DFT results

When gaseous InHBr2 (name: dibromohydridoindium) is calculated with binary-encounter-Bethe (BEB) theory on Hartree-Fock orbitals with an ωB97M-V threshold (remark: not checked against measurements), the kiz (Maxwellian, Te = 2 eV) is 3.8e-16 m³/s, the kiz (Maxwellian, Te = 3 eV) is 3.2e-15 m³/s, the kiz (Maxwellian, Te = 5 eV) is 2e-14 m³/s and the kiz (Maxwellian, Te = 10 eV) is 9.7e-14 m³/s.